First-principles data

- PtPdSi2 in Pmc21, (010) surface, 18.2 Å film: PBE WF 4.75 eV
- C40 VSi2(0001) surface, film 12.6 angstroms in thickness: r2SCAN (remark: doubtful) WF 4.06 eV [expt.: VSi2 (P6222): work function = 3.2 eV (298 K)]